Relaxed structures from a DFT study of the aqueous cleavage of the B-O bond of B(OH)2-OSi(OH)3 (a cluster model of borosilicate glass) by water; 1 further explicit water

They can include metastable forms and fragments. Learned potentials proposed many of the starting structures.

The reactants' complex (1 B, 9 H, 8 O and 1 Si atoms, singlet), relaxed in B3LYP-D4 in a continuum of water:
19
pbc="F F F"
O -1.29 3.042 -0.272
Si -0.801 1.502 -0.051
O -1.821 0.619 -0.97
O -0.885 1.145 1.538
O 0.74 1.326 -0.555
B 1.718 0.557 -1.127
O 2.893 1.204 -1.434
O 1.596 -0.775 -1.394
O -0.767 -1.875 -0.587
O -0.383 -1.496 2.106
H -0.83 3.755 0.193
H -1.633 -0.349 -0.965
H -0.673 0.221 1.817
H 3.555 0.615 -1.825
H 0.741 -1.193 -1.129
H -1.019 -2.752 -0.915
H -0.688 -1.949 0.393
H -0.97 -1.89 2.773
H 0.517 -1.705 2.405

The products' complex (1 B, 9 H, 8 O and 1 Si atoms, singlet), relaxed in B3LYP-D4 in a continuum of water:
19
pbc="F F F"
O -0.12 1.847 0.054
Si -1.516 1.243 -0.599
O -2.428 2.383 -1.326
O -1.014 0.155 -1.706
O -2.483 0.634 0.558
B 2.073 -0.971 -0.096
O 2.182 0.346 0.22
O 3.164 -1.798 -0.105
O 0.833 -1.511 -0.415
O -1.131 -1.404 1.715
H -0.183 2.415 0.837
H -2.052 2.888 -2.062
H -0.358 -0.507 -1.396
H 1.344 0.863 0.17
H 3.989 -1.345 0.125
H 0.875 -2.446 -0.674
H -0.4 -1.521 1.074
H -0.695 -1.159 2.547
H -2.08 -0.111 1.078

An intermediate (1 B, 9 H, 8 O and 1 Si atoms, singlet), relaxed in B3LYP-D4 in a continuum of water:
19
pbc="F F F"
O -0.649 3.106 -0.439
Si 0.028 1.691 0.02
O 1.653 1.785 -0.182
O -0.397 1.493 1.601
O -0.567 0.416 -0.768
B 0.023 -0.853 -1.132
O -0.203 -1.279 -2.475
O 1.41 -0.923 -0.757
O -0.817 -1.901 -0.193
O -0.78 -1.15 2.288
H -0.42 3.471 -1.307
H 2.028 0.905 -0.397
H -0.144 2.162 2.256
H -1.126 -1.162 -2.741
H 1.89 -1.61 -1.239
H -0.783 -1.667 0.8
H -0.511 -2.818 -0.289
H -0.009 -1.484 2.771
H -0.624 -0.181 2.185
